| crystal | space group | functional | NN Sn–O separation [Å] | NN Mn–O separation [Å] | NN Mn–Cl separation [Å] |
|---|---|---|---|---|---|
| Cl$_{2}$MnOSn | Cmcm | r2SCAN+U+rVV10 | 2.20 | 2.32 | 2.49 |